First-principles data

crystal, space group, method, result
rhombohedral Pt₂AuSn₄, R3̄m, PBEsol, "near-Fermi-level density of states (DOS, window half-width ≈ 0.2 eV) 0.320 states/eV per atom"
orthorhombic TlOBr, Pmmn, HSE06+D3(BJ), theoretical Eg^dir 1.917 eV